Calculated properties

At the DFT-r2SCAN level, Y3Ir4P4 in No. 71 shows a reflectance (450 nm) of 42 %, a reflectance (550 nm) of 41 %, a reflectance (633 nm) of 43 % and a reflectance (650 nm) of 43 %.
At the DFT-r2SCAN level, Ca2Pd4Ga3 in Cmce shows a computed band gap of 0.0 eV.
According to DFT-r2SCAN, PtAuTeO6 in No. 15 has an electrons per atom (filled shells, Te 5p) of 1.3, a band centre from the valence band top (filled shells, Te 5p) of -6.66 eV, an electrons per atom (filled shells, O 2p) of 4.9 and a band centre from the valence band top (filled shells, O 2p) of -4.18 eV.
According to r2SCAN+rVV10, AlAsSe3 in No. 12 has a quadrupole coupling size (As) of 111 MHz and a highest NQR line (As) of 55.4 MHz.
At the r2SCAN+rVV10 level, AgBiO2 in No. 11 shows an electrons per atom (filled shells, Ag 4d) of 9.7, a band centre from the valence band top (filled shells, Ag 4d) of -3.16 eV, an electrons per atom (filled shells, Bi 6s) of 1.7, a band centre from the valence band top (filled shells, Bi 6s) of -8.64 eV, an electrons per atom (filled shells, Bi 6p) of 1.4 and a band centre from the valence band top (filled shells, Bi 6p) of -3.84 eV.
At the DFT-r2SCAN level, Ag14AuBi in Amm2 shows a mean Bader basin volume (Ag) of 17.7 Å³, a mean Bader basin volume (Au) of 20.8 Å³ and a mean Bader basin volume (Bi) of 21.8 Å³.
According to r2SCAN+rVV10, Li4Pa3NpTe8 in No. 166 has a mean Bader basin volume (Li) of 4.2 Å³, a mean Bader basin volume (Pa) of 24.4 Å³, a mean Bader basin volume (Np) of 23.3 Å³ and a mean Bader basin volume (Te) of 43.4 Å³.
At the DFT-r2SCAN level, La2RhPdP2O2 in P-4m2 shows a unscreened plasma energy of free electrons of 3.88 eV, a least unscreened plasma energy over polarisations of 0.34 eV, a lowest plasmon of 1.62 eV, a width of clear window above plasmon of 0.02 eV, a sunlight absorbed by an opaque piece of 58 % and a daylight through a 10 nm film of 48 %.
At the DFT-r2SCAN level, NaH in Fm-3m shows an elastic constant (C11) of 49.0 GPa, an elastic constant (C12) of 12.1 GPa and an elastic constant (C44) of 24.0 GPa.
At the DFT-r2SCAN level, La2Pd3Si in No. 69 shows an electrons per atom (filled shells, Si 3p) of 2.8 and a band centre from the Fermi level (filled shells, Si 3p) of -2.63 eV.
At the DFT-r2SCAN level, YTiSbO6 in No. 163 shows a bulk modulus of 162 GPa.
At the DFT-HSE06 level, Hg2Co3O8 in No. 2 shows a computed least direct gap of 2.13 eV and a computed band gap with spin-orbit coupling of 1.89 eV.